Computed values

| formula | symmetry | method | Zr rms displacement from equilibrium along a, ⟨u_a²⟩^(1/2), at 298 K [Å] | rms displacement of Zr along the b axis at 298 K [Å] | square root of the c-axis mean-square displacement (MSD) of Zr at 298 K [Å] | Te rms displacement from equilibrium along a, ⟨u_a²⟩^(1/2), at 298 K [Å] | rms displacement of Te along the b axis at 298 K [Å] | square root of the c-axis mean-square displacement (MSD) of Te at 298 K [Å] |
|---|---|---|---|---|---|---|---|---|
| ZrTe₃ (zirconium tritelluride) | P2₁/m, no. 11 | r²SCAN+rVV10 | 0.088 | 0.082 | 0.089 | 0.091 | 0.101 | 0.107 |